| formula | case | functional | remark | ε(+3/+1) − E_VBM, GaN [eV] | ε(+1/0) − E_VBM, GaN [eV] | ε(0/-1) − E_VBM, GaN [eV] |
|---|---|---|---|---|---|---|
| an N vacancy near the interface of Si3N4 on the polar faces of GaN | 3.9 Å into the GaN from interface 1, the Ga face, (0001), of GaN against Si3N4, at a site bonded to 4 Ga | HISS | one site in one model; the same calculation in HSE06 missed its lab check | 0.87 | 3.34 | 3.64 |